Y2CTe [R-3m] by r²SCAN -> formation energy from the elements -1.08 eV atom⁻¹
silver tellurite [P2_1/c], (100) surface plane by r²SCAN -> γ_surf 0.27 J m-2
Cu2GeTeS2 [Imm2], temperature: 300, mass of: Te, mass: 79.0 by Boltzmann equation in r2SCAN, with Te's mass set to 79 -> average lattice thermal conductivity at 300 K (BTE, r2SCAN) with the atomic mass of one element changed 5.11 W/(m K), largest principal value of the r2SCAN BTE lattice thermal conductivity tensor at 300 K with the mass of one element artificially altered 6.18 W/(m K), κ_lat along the lowest-conductivity axis (T = 300 K, BTE, r²SCAN, mass of one atomic species changed) 4.55 W/(m K), ratio of maximum to minimum directional lattice thermal conductivity at 300 K from the Boltzmann transport equation with r2SCAN and an altered atomic mass for one element 1.36, orientationally averaged lattice thermal conductivity κ_l at 300 K with monoisotopic elements and mass substitution on one species (Peierls–Boltzmann equation, r2SCAN) 5.15 W/(m K), mean fractional linewidth ⟨Γ/ω⟩ at T = 300 K from the phonon BTE (r2SCAN, one element assigned a different mass) 2.86 %
RbAgO2 [Cmcm] by a model fitted to full electron-phonon transport (PBEsol, on bands fitted to HSE06's) -> n-type PF_max (averaged over directions, model fitted to full electron-phonon matrix elements) 3.3 μW/(cm K²)